First-principles data

At the DFT (PBEsol) level, CaZrN2 (R-3m) shows a volume per atom of 13.0 Å3/atom.